According to r2SCAN+rVV10, the reaction Ru(tmm)(CO)3 → Ru(tmm)(CO)2* + CO* (Ru(tmm)(CO)3 = tricarbonyl(trimethylenemethane)ruthenium) at a full inhibitor layer of imidazole (bound by imidazole → C3H3N2* + ½ H2; 4.4 per nm²) on bare (0001) face of ruthenium (1.57 nm² supercell) (remark: a spectator ligand has slipped on or left its metal; the inhibitors move aside, over an unknown barrier) has a min of the two reacting Ru-C distances at the TS of 1.90 angstrom, a longer of the two Ru-C distances involved in the reaction at the transition state of 2.78 angstrom and a reacting Ru–Ru distance in the transition state of 3.96 angstrom.

At the r2SCAN+rVV10 level, the reaction Ru(tmm)(CO)3 → Ru(tmm)(CO)2* + CO* (Ru(tmm)(CO)3 = tricarbonyl(trimethylenemethane)ruthenium) at a full inhibitor layer of butylphosphonic acid (bound by BuPO3H2 → PC4H10O3* + ½ H2; 4.8 per nm²), less one molecule per cell, on bare (111) face of platinum (1.67 nm² supercell) (remark: the reference layer relaxed to a lower form) shows a reacting Ru-C distance at the transition state of 2.38 angstrom, a reacting Ru-Pt distance at the transition state of 2.77 angstrom and a reacting C-Pt distance at the transition state of 1.88 angstrom.

According to r2SCAN+rVV10, the reaction Ru(tmm)(CO)3 → Ru(tmm)(CO)2* + CO* (Ru(tmm)(CO)3 = tricarbonyl(trimethylenemethane)ruthenium) at a full inhibitor layer of diethyl disulfide (bound by Et2S2 → 2 C2H5S*; 2.8 per nm²) on bare TiN(100) (1.78 nm² cell) has a reacting Ru-C distance at the transition state of 4.14 angstrom and a reacting C-Ti distance at the transition state of 2.71 angstrom.